First-principles data

Task: estimate the rev-vdW-DF2 result for an ordered monolayer of the thiol C12H26S (R-SH → RS* + ½ H2, R = dodecyl) on unmodified NiAl (110) surface (areal density 4.33 nm⁻², 1-molecule supercell) (remark: this kind of calculation missed its lab check; such changes were mostly too negative).
Answer: coating-induced work function change -1.30 eV